Q: What does rev-vdW-DF2 give for Ru(10-15) with adsorbed CH3CH2CH2CH3 (remark: this method missed its lab check)?
A: The E_ads (negative if bound) is -0.80 eV and the ΔE_f [CH4(g)/H2(g) reference] is 1.16 eV.

Task: estimate the HISS result for interstitial H in non-crystalline In-Ga oxide of metal ratio In:Ga = 2:1 (remark: a learned potential made the glass; leaves out levels buried in the valence band).
Answer: site-to-site spread (SD) of the occupied H Kohn-Sham eigenvalue, charge state -1 0.19 eV

Task: estimate the PBEsol ΔSCF on r²SCAN+rVV10 geometries result for an F atom (in C2HF3O2; bonded to C; one of 3 alike) of reacted CF3COOH (inserted into a surface Si-Si bond) on Si(100)-(2×1):Cl with Cl–Si–Si–Cl dimers (surface concentration Γ = 0.85 nm⁻²) (remark: other products may be lower).
Answer: F 1s core ionization energy (relative to the vacuum level of the surface with no adsorbate, calibrated using one experimental peak) 693.07 eV

Task: estimate the rev-vdW-DF2 result for the reaction Si2H6* → 2 SiH3* on Si-terminated IrSi(011) (axes b < a < c) (remark: this method missed its lab check; it probably has a faster way to split; only an estimate, as no saddle converged; further bonds break past the saddle).
Answer: forward barrier E_a,fwd, referenced to the adsorbed reactant 0.60 eV and E_TS relative to the gas-phase reactant 0.15 eV